First-principles data

MS2 run on In₂GaAlO₆ [P6̄m2] finished: m_e* = 0.22 m0
PET-OMat-S (machine-learned potential) run on Fe₂Mn₃Ni₃ [Pmmm] (remark: without LO-TO splitting) finished: ω_max(Γ) = 268 cm-1